Simulation summary

LuYGe₂O₇ [C2, #5]; r2SCAN meta-GGA; lattice parameter along the a axis 6.948 angstrom; lattice constant b 9.070 angstrom; c lattice constant 4.948 angstrom; crystallographic density Dx 5.676 g cm⁻³; average distance from each atom to its closest neighbor 1.837 angstrom; lattice angle β of the conventional cell 102.1 deg
HfTaCN [R3m], neutral N vacancy, 28-atom cell, from the pure elements; PET-OMat-S (machine-learned potential); defect formation energy 2.2 eV
TaSSe [R3m], sheet, 2 layers; DFT-LDA (remark: doubtful); work function Φ 6.1 eV
SrB₆ [Pm3̄m, #221]; SevenNet-0+D3(BJ) (machine-learned potential); cell volume per atom 10 Å³ per atom
ordered WS₁.₅Se₀.₅ [P3m1, #156], Bi replacing W (next to 6 S), 1 of 8 replaced; PBE+D3(BJ) (remark: doubtful); total magnetization of the cell 0.073 μ_B; largest single-site spin moment (m_max) 0.015 μ_B
HfSiO₄(110) surface [I4₁/amd, #141], 4.7 Å slab; r2SCAN meta-GGA; EA 3.8 eV
In4Sb3As [P-43m], neutral O interstitial, 32-atom cell; DFT (PBE); largest host-atom relaxation distance 0.524 angstrom
YScInN3 [I4mm], (110) surface, 9.3 Å film; DFT (PBEsol); theoretical lowest direct bandgap 0.890 eV
SnAl₃Y₂Si [Cm, #8], As replacing Sn, 1 of 4 replaced; DFT (PBEsol); energy of substitution -0.9 eV
ordered Mg₀.₈Zn₀.₁Cd₀.₁O [C2/m, #12]; DFT (PBE); conduction-band effective mass 0.32 m_0
WVO₅ [Pm, #6]; HSE03; theoretical energy band gap 0.0 eV
brookite TiO₂(010) surface, 4.6 Å slab; DFT-LDA (remark: doubtful: it includes the strain energy of another functional's geometry); γ_surf 1.0 J/m2; vs experiment: TiO2 (brookite, Pbca): mean surface energy 1 J/m² (calorimetry)
NiBr₂, S replacing Br in a sheet, 1 of 24 replaced; r2SCAN+rVV10; energy of substitution 1.8 eV
ordered Cs₀.₅K₁.₅LiLaCl₆ [P4̄m2, #115]; DFT (PBE); cell volume per atom 31 Å³ per atom
ordered Mg₀.₂Zn₀.₈O [R3m, #160], neutral Zn vacancy defect (site 1 of 4), calculated in a cell of 30 atoms; DFT (PBEsol); average outward displacement of the defect's nearest neighbors 0.216 angstrom; largest host-atom relaxation distance 0.235 angstrom
ordered Ta₀.₅Nb₀.₅As₀.₅P₀.₅(010) surface [Imm2, #44], 6.8 Å slab; revPBE; work function Φ 4.7 eV
ordered ZnS₀.₅Te₀.₅(112̄0) surface [R3m, #160], 4.0 Å slab; DFT (PBEsol); IP 5.7 eV
α-W(111) surface, 3.6 Å slab; r2SCAN meta-GGA; γ_surf 3.8 J/m2; vs experiment: W (Im-3m): mean surface energy 2.765 J/m²
Ta₂GaScO₈ [Cm, #8]; SevenNet-0 (machine-learned potential) (remark: doubtful: the cell and its end members may not have kept one structure); energy of mixing ΔE_mix (reference states: ScTaO₄ and GaTaO₄, both in space group Cmc21) -10.46 meV per atom
MoVSTe3 [P3m1], neutral Te vacancy (site 2 of 3), 24-atom cell, from the pure elements; PBE+D3(BJ); defect formation energy 1.4 eV
BiSbSeTe₂ [P2₁/m, #11], nanosheet, 1L; MACE-MPA-0+D3(BJ) (machine-learned potential); ΔEf -0.2 eV/atom
antifluorite K₂S(111) surface, 12.7 Å slab; r2SCAN meta-GGA; EA 0.8 eV
AgCuAl2O4 [P-6m2]; DFT (PBE); static relative permittivity 10
Sn₂GeSTe₂ [P3m1, #156], Bi replacing Ge, 1 of 4 replaced; DFT (PBE); energy of substitution 0.3 eV
ordered In₀.₂₅Al₀.₇₅As₀.₇₅Sb₀.₂₅ [Cm, #8]; DFT-LDA; ΔEf -0.3 eV/atom
ordered GaSe₀.₇₅S₀.₂₅, neutral antisite Se on the Ga sublattice (site 4 of 4) in a sheet, calculated in a cell of 32 atoms; r2SCAN meta-GGA; total magnetization of the cell 1 μ_B; largest single-site spin moment (m_max) 0.209 μ_B
Ga₄AsN₃ [P4̄3m, #215], Ge replacing Ga, 1 of 16 replaced; DFT (PBEsol); lattice parameter along the a axis 4.800 angstrom; average distance from the dopant site to its 4 nearest neighbors 2.032 angstrom; relative change in volume per atom 0.052 %
2-MnP₄(010) surface [P1̄, #2], 10.8 Å slab; DFT (PBE) (remark: doubtful); γ_surf 0.9 J/m2
CdSbS₂Br(010) surface [C2/m, #12], 5.9 Å slab; MACE-MPA-0+D3(BJ) (machine-learned potential); γ_surf 0.6 J/m2
ordered PdSi₀.₅Ge₀.₅ [Pmc2₁, #26], C replacing Si, 1 of 8 replaced; DFT (PBEsol); mean density of states in a window of roughly ±0.4 eV centred on EF 0.289 states/eV per atom
wurtzite InSb(101̄0) surface, 15.9 Å slab; r2SCAN meta-GGA (remark: doubtful: it includes the strain energy of another functional's geometry); γ_surf 0.4 J/m2
HfGeO₄ [Cmmm, #65]; DFT (PBEsol); theoretical energy band gap 1.6 eV